Calculated properties

Calculations on Mg4Mo2O9 in C2/c with HSE06 yield a highest Mo on-site moment magnitude within atom-centered spheres of 0.47 Bohr magnetons. Calculations on hexagonal La<sub>3</sub>IrIn<sub>3</sub>Si<sub>2</sub> in P-62m with r2SCAN yield a plasma energy ħω_p of 2.39 eV, a root-mean-square Fermi velocity of 4.49 ×10⁵ m/s, a ρ<sub>0</sub> × λ of 39.5 ×10⁻¹⁶ Ω m², a smallest intraband plasma frequency of 2.02 eV, a largest principal plasma frequency of 3.00 eV and a ρ × λ (best axis) of 23.0 ×10⁻¹⁶ Ω m². Calculations on tetragonal ScTiPd<sub>6</sub> in P4/mmm with r2SCAN (remark: metallic, and in good metals electrons carry most of the heat) yield a B/G of 2.28, a longitudinal elastic wave velocity (v<sub>l</sub>) of 5.30 km/s, a S-wave velocity V<sub>S</sub> of 2.79 km/s, a mean acoustic wave velocity of 3.12 km/s, a θ<sub>Debye</sub> of 375 K and a minimum lattice thermal conductivity of 0.99 W/mK. Calculations on La4Ag2In5 in P2/m with r2SCAN yield a volume magnetization μ<sub>0M</sub> of 0.023 T and a spin polarization at the Fermi level of 9 %.